Crystal  Space group  Case  Theory  Remark  Result
K2CdTiO4  I-4  -  r2SCAN+D3(BJ)-ATM  -  heat of formation -2.28 eV per atom
PbMn4Sr2Ge3  Amm2  -  SOGGA  -  net spin moment 0.83 μB/atom
LuSc3Zn2In2  I4mm  -  r2SCAN  -  calculated VBM–CBM gap 0.00 eV
YLiS2  P-3m1  -  WC  -  heat of formation -1.88 eV per atom
Ni2FeMn3  P4/mmm  ε_biax = -1.5% in the (110) plane  SevenNet-l3i5 (machine-learned potential)  doubtful: it relaxed to a cell whose proportions differ from the given one's by over 8%  average volume per atom 11.3 Å³/atom
Ti2TaSiC4  P3m1  uniaxial strain ∥ [0001]: -2.4%  HSE06  -  average volume per atom 12.5 Å³/atom
beta-TiBr3  P6_3/mcm  pressurized to 1 GPa  rVV10  doubtful: the k-mesh, or the interpolation on it, may be too coarse  density of states N(E) averaged over approximately E_F ± 0.2 eV 0.950 states/eV per atom; spin polarization near the Fermi level 50.88 %; largest local spin magnetic moment μ_spin 0.133 μB
MgSc2HfO6  R-3  -  LDA  -  heat of formation -3.64 eV per atom